1. NbSe<sub>2</sub>Cl<sub>2</sub>, ultrathin sheet, uniaxial strain of +2% in the sheet plane, transverse to the shortest primitive vector: DFT-LDA ionization energy 5.46 eV
2. ordered Cd<sub>0.625</sub>Hg<sub>0.375</sub>Se<sub>0.75</sub>Te<sub>0.25</sub> (R3m): DFT (PBEsol) volume 29.8 Å³/atom